DFT results

r2SCAN+rVV10, for its lowest face run on GaSi2N2 (space group P-3m1, trigonal) finished: surface energy = 0.19 J/m², work function = 4.31 eV
r2SCAN, for its lowest face run on TaPdPt2 (space group I4/mmm, tetragonal) finished: surface energy = 2.11 J/m², work function = 5.08 eV